Computed values

| Formula | Case | Functional | E_strained − E_unstrained [meV/atom] | Mean in-plane stress (σ_xx + σ_yy)/2 (negative in compression) [N/m] |
|---|---|---|---|---|
| HfSSe | two-dimensional (2D) nanosheet, biaxially strained in plane by +2% | PET-MAD-S 1.6 (machine-learned potential) | 8.152 | 1.569 |